r2SCAN molecular dynamics predicts that the recoil ejection of Si from the surface of Si(100)-(2×1), with one H on each dimer atom (kick along the outward normal to the Si atom, which has 4 Si-Si bonds to the surface and lies 2.61 Å below the highest atom, 1.18 nm² cell at 0 K) (remark: not checked against measurements) has an estimated asymptotic outward kinetic energy of Si for an initial recoil energy of 12.36 eV of 0.00 eV and an estimated asymptotic outward kinetic energy of Si for an initial recoil energy of 13.04 eV of 1.00 eV.